| Crystal | Space group | Functional | Magnetic moment [Bohr magnetons per atom] |
|---|---|---|---|
| CdLi₂Ge | Pmmn | DFT (r2SCAN) | 0.00 |